r2SCAN+rVV10 gives TiO2 (brookite, 16 f.u.) with Ca-for-Ti substitution (×1) and O vacancy (×1) (lowest arrangement found, stress-free) (remark: this method missed its lab check; the rutile cell can't hold a distortion that may lower it; these methods wrongly put other TiO2 phases below rutile; the brookite cell's phonons weren't tested) a ΔE_tot w.r.t. the rutile-type phase of -43.1 meV per formula unit. PBEsol gives anatase-type TiO2 doped with 1 Ti-site Sr and 2 O-site F per 8 formula units (lowest arrangement found, stress-free) (remark: the same calculation in r2SCAN+rVV10 missed its lab check; these methods wrongly put other TiO2 phases below rutile) a ΔE_tot w.r.t. the rutile-type phase of -127.4 meV per formula unit. HSE06 on r2SCAN+rVV10 geometries gives brookite TiO2 with 7 Sn for Ti in 8 formula units (one quasi-random cell, stress-free) (remark: the same calculation in r2SCAN+rVV10 missed its lab check; these methods wrongly put other TiO2 phases below rutile; the brookite cell's phonons weren't tested) a ΔE_tot w.r.t. the rutile-type phase of 133.5 meV per formula unit. HSE06 on r2SCAN+rVV10 geometries predicts that TiO2 (brookite, 8 f.u.) with Ga-for-Ti substitution (×2) and O vacancy (×1) (lowest arrangement found, stress-free) (remark: the same calculation in r2SCAN+rVV10 missed its lab check; these methods wrongly put other TiO2 phases below rutile; the brookite cell's phonons weren't tested) has a ΔE_tot w.r.t. the rutile-type phase of -49.4 meV per formula unit. PBEsol gives a brookite cell of 8 TiO2 units with silicon on 4 of its titanium sites (one quasi-random cell, stress-free) (remark: the same calculation in r2SCAN+rVV10 missed its lab check; these methods wrongly put other TiO2 phases below rutile; the brookite cell's phonons weren't tested) a ΔE_tot w.r.t. the rutile-type phase of -6.3 meV per formula unit. r2SCAN+rVV10 gives anatase-phase TiO2 with 1 La substituted for Ti and 1 H inserted interstitially in a cell of 8 formula units (lowest arrangement found, stress-free) (remark: this method missed its lab check; the rutile cell is partly reconstructed; these methods wrongly put other TiO2 phases below rutile) a ΔE_tot w.r.t. the rutile-type phase of -33.6 meV per formula unit. r2SCAN+rVV10 predicts that an α-PbO2-type (TiO2)_16 cell with La occupying 1 and Ta occupying 1 of the Ti positions (lowest arrangement found, stress-free) (remark: this method missed its lab check; the rutile cell is partly reconstructed; the rutile cell can't hold a distortion that may lower it; the α-PbO2-type cell is partly reconstructed; these methods wrongly put other TiO2 phases below rutile; the α-PbO2-type cell's phonons weren't tested) has a ΔE_tot w.r.t. the rutile-type phase of -73.3 meV per formula unit. PBEsol predicts that α-PbO2-type TiO2 with 1 La for Ti and 1 Ta for Ti in 8 formula units (lowest arrangement found, stress-free) (remark: the same calculation in r2SCAN+rVV10 missed its lab check; the rutile cell is partly reconstructed; the α-PbO2-type cell is partly reconstructed; these methods wrongly put other TiO2 phases below rutile; the α-PbO2-type cell's phonons weren't tested) has a ΔE_tot w.r.t. the rutile-type phase of -95.2 meV per formula unit. HSE06 on r2SCAN+rVV10 geometries predicts that anatase-phase TiO2 with 1 Sr substituted for Ti and 2 H inserted interstitially in a cell of 16 formula units (lowest arrangement found, stress-free) (remark: the same calculation in r2SCAN+rVV10 missed its lab check; the rutile cell can't hold a distortion that may lower it; these methods wrongly put other TiO2 phases below rutile) has a ΔE_tot w.r.t. the rutile-type phase of -110.8 meV per formula unit. LDA predicts that an α-PbO2-type (TiO2)_8 cell with Al occupying 4 and Sb occupying 4 of the Ti positions (lowest arrangement found, stress-free) (remark: the same calculation in r2SCAN+rVV10 missed its lab check; these methods wrongly put other TiO2 phases below rutile; the α-PbO2-type cell's phonons weren't tested) has a ΔE_tot w.r.t. the rutile-type phase of 1.5 meV per formula unit. LDA predicts that an α-PbO2-type (TiO2)_8 cell with La occupying 2 and Mo occupying 1 of the Ti positions (lowest arrangement found, stress-free) (remark: the same calculation in r2SCAN+rVV10 missed its lab check; the rutile cell is partly reconstructed; the α-PbO2-type cell is partly reconstructed; these methods wrongly put other TiO2 phases below rutile; the α-PbO2-type cell's phonons weren't tested) has a ΔE_tot w.r.t. the rutile-type phase of -274.6 meV per formula unit. r2SCAN+rVV10 predicts that Ga-doped α-PbO2-type TiO2 (2 Ga_Ti + 1 V_O per 12 f.u.) (lowest arrangement found, stress-free) (remark: this method missed its lab check; these methods wrongly put other TiO2 phases below rutile; the α-PbO2-type cell's phonons weren't tested) has a ΔE_tot w.r.t. the rutile-type phase of -2.4 meV per formula unit. LDA predicts that anatase-type TiO2 doped with 1 Ti-site Al and 1 O-site F per 8 formula units (lowest arrangement found, stress-free) (remark: the same calculation in r2SCAN+rVV10 missed its lab check; these methods wrongly put other TiO2 phases below rutile) has a ΔE_tot w.r.t. the rutile-type phase of 1.1 meV per formula unit. HSE06 on r2SCAN+rVV10 geometries gives brookite TiO2 with 2 Al for Ti and 2 Cl for O in 8 formula units (lowest arrangement found, stress-free) (remark: the same calculation in r2SCAN+rVV10 missed its lab check; these methods wrongly put other TiO2 phases below rutile; the brookite cell's phonons weren't tested) a ΔE_tot w.r.t. the rutile-type phase of -56.1 meV per formula unit. LDA gives anatase TiO2 with 2 In for Ti and 1 Mo for Ti in 8 formula units (lowest arrangement found, stress-free) (remark: the same calculation in r2SCAN+rVV10 missed its lab check; these methods wrongly put other TiO2 phases below rutile) a ΔE_tot w.r.t. the rutile-type phase of 26.3 meV per formula unit. r2SCAN+rVV10 gives Ti-site-substituted TiO2 of α-PbO2 type containing 5 Ge per 8-formula-unit cell (one quasi-random cell, stress-free) (remark: this method missed its lab check; these methods wrongly put other TiO2 phases below rutile; the α-PbO2-type cell's phonons weren't tested) a ΔE_tot w.r.t. the rutile-type phase of 17.1 meV per formula unit. PBEsol predicts that anatase-type TiO2 doped with 1 Ti-site Y and 1 O-site F per 8 formula units (lowest arrangement found, stress-free) (remark: the same calculation in r2SCAN+rVV10 missed its lab check; these methods wrongly put other TiO2 phases below rutile) has a ΔE_tot w.r.t. the rutile-type phase of -78.0 meV per formula unit. r2SCAN+rVV10 predicts that anatase TiO2 with 1 Al for Ti and 1 interstitial H in 16 formula units (lowest arrangement found, stress-free) (remark: this method missed its lab check; the rutile cell can't hold a distortion that may lower it; these methods wrongly put other TiO2 phases below rutile) has a ΔE_tot w.r.t. the rutile-type phase of 9.9 meV per formula unit. HSE06 on r2SCAN+rVV10 geometries predicts that α-PbO2-type TiO2 with 2 Ga for Ti and 1 W for Ti in 8 formula units (lowest arrangement found, stress-free) (remark: the same calculation in r2SCAN+rVV10 missed its lab check; these methods wrongly put other TiO2 phases below rutile; the α-PbO2-type cell's phonons weren't tested) has a ΔE_tot w.r.t. the rutile-type phase of -17.6 meV per formula unit. LDA gives anatase TiO2 with 2 Y for Ti and 2 Cl for O in 8 formula units (lowest arrangement found, stress-free) (remark: the same calculation in r2SCAN+rVV10 missed its lab check; functionals give different forms of the anatase cell; these methods wrongly put other TiO2 phases below rutile) a ΔE_tot w.r.t. the rutile-type phase of 22.0 meV per formula unit. r2SCAN+rVV10 gives α-PbO2-type TiO2 with 1 Al for Ti and 1 Ta for Ti in 16 formula units (lowest arrangement found, stress-free) (remark: this method missed its lab check; these methods wrongly put other TiO2 phases below rutile; the α-PbO2-type cell's phonons weren't tested) a ΔE_tot w.r.t. the rutile-type phase of -18.3 meV per formula unit. LDA gives an α-PbO2-type (TiO2)_8 cell with Ga occupying 1 and P occupying 1 of the Ti positions (lowest arrangement found, stress-free) (remark: the same calculation in r2SCAN+rVV10 missed its lab check; the α-PbO2-type cell is partly reconstructed; these methods wrongly put other TiO2 phases below rutile; the α-PbO2-type cell's phonons weren't tested) a ΔE_tot w.r.t. the rutile-type phase of 31.2 meV per formula unit. r2SCAN+rVV10 gives brookite TiO2 with 4 La for Ti and 2 O vacancies in 8 formula units (lowest arrangement found, stress-free) (remark: this method missed its lab check; the rutile cell is probably only metastable; the rutile cell is partly reconstructed; the brookite cell is probably only metastable; the brookite cell is partly reconstructed; these methods wrongly put other TiO2 phases below rutile; the brookite cell's phonons weren't tested) a ΔE_tot w.r.t. the rutile-type phase of -47.5 meV per formula unit. r2SCAN+rVV10 gives α-PbO2-structured TiO2 with 1 Ti replaced by Nd and 1 O replaced by F in a cell of 8 formula units (lowest arrangement found, stress-free) (remark: this method missed its lab check; the rutile cell is partly reconstructed; the α-PbO2-type cell is partly reconstructed; these methods wrongly put other TiO2 phases below rutile; the α-PbO2-type cell's phonons weren't tested) a ΔE_tot w.r.t. the rutile-type phase of -57.4 meV per formula unit. PBEsol predicts that anatase-type TiO2 doped with 1 Ti-site La and 1 O-site Cl per 8 formula units (lowest arrangement found, stress-free) (remark: the same calculation in r2SCAN+rVV10 missed its lab check; the anatase cell is partly reconstructed; these methods wrongly put other TiO2 phases below rutile) has a ΔE_tot w.r.t. the rutile-type phase of 50.2 meV per formula unit. r2SCAN+rVV10 predicts that α-PbO2-structured TiO2 with 1 Ti replaced by Sc and 1 O replaced by F in a cell of 8 formula units (lowest arrangement found, stress-free) (remark: this method missed its lab check; these methods wrongly put other TiO2 phases below rutile; the α-PbO2-type cell's phonons weren't tested) has a ΔE_tot w.r.t. the rutile-type phase of -17.0 meV per formula unit. r2SCAN+rVV10 predicts that the 8-formula-unit anatase TiO2 supercell with 5 Sn substituted for Ti (one quasi-random cell, stress-free) (remark: this method missed its lab check; these methods wrongly put other TiO2 phases below rutile) has a ΔE_tot w.r.t. the rutile-type phase of 168.6 meV per formula unit. PBEsol gives anatase TiO2:Y,Mo (2 Y and 1 Mo at Ti sites, 8-formula-unit cell) (lowest arrangement found, stress-free) (remark: the same calculation in r2SCAN+rVV10 missed its lab check; the anatase cell is partly reconstructed; these methods wrongly put other TiO2 phases below rutile) a ΔE_tot w.r.t. the rutile-type phase of -91.7 meV per formula unit. LDA predicts that Ca-doped, O-deficient anatase TiO2 (1 Ca_Ti + 1 V_O in 8 f.u.) (lowest arrangement found, stress-free) (remark: the same calculation in r2SCAN+rVV10 missed its lab check; the anatase cell is probably only metastable; these methods wrongly put other TiO2 phases below rutile) has a ΔE_tot w.r.t. the rutile-type phase of -63.7 meV per formula unit. LDA gives brookite TiO2 with 6 Sn for Ti in 8 formula units (one quasi-random cell, stress-free) (remark: the same calculation in r2SCAN+rVV10 missed its lab check; these methods wrongly put other TiO2 phases below rutile; the brookite cell's phonons weren't tested) a ΔE_tot w.r.t. the rutile-type phase of 114.0 meV per formula unit. PBEsol gives anatase TiO2 with 2 Al for Ti and 1 O vacancy in 12 formula units (lowest arrangement found, stress-free) (remark: the same calculation in r2SCAN+rVV10 missed its lab check; these methods wrongly put other TiO2 phases below rutile) a ΔE_tot w.r.t. the rutile-type phase of -75.3 meV per formula unit. LDA gives α-PbO2-type TiO2 with 1 Ba for Ti and 1 O vacancy in 12 formula units (lowest arrangement found, stress-free) (remark: the same calculation in r2SCAN+rVV10 missed its lab check; the rutile cell is probably only metastable; the rutile cell is partly reconstructed; the rutile cell can't hold a distortion that may lower it; the α-PbO2-type cell is probably only metastable; the α-PbO2-type cell is partly reconstructed; these methods wrongly put other TiO2 phases below rutile; the α-PbO2-type cell's phonons weren't tested) a ΔE_tot w.r.t. the rutile-type phase of -101.8 meV per formula unit.